Computed values

PET-OMAD-S (machine-learned potential) run on S1 Zn1 [No. 8], neutral V_S center (site 5 of 5), 30-atom cell, Zn-rich growth conditions finished: E_f = 2.01 eV
GGA-PBE run on PtHg2GaPb2 [R-3m], neutral Pb vacancy, 24-atom cell, from the pure elements finished: E_f = 0.93 eV
r²SCAN run on rock-salt ScAs, neutral V_Sc center, 32-atom cell, Sc-rich growth conditions finished: E_f = 5.81 eV
r²SCAN run on Hf1 O4 Zr1 [No. 88], neutral V_O center, relative to the pure elements, supercell of 24 atoms finished: E_f = 6.46 eV